Computed values

Zn7MgS2O6 (#156)
functional: r2SCAN+D4
remark: doubtful: it includes the strain energy of another functional's geometry
alloy formation enthalpy from the P3m1 parent compounds MgZn7O8 and MgZn7S8: 45.08 meV atom⁻¹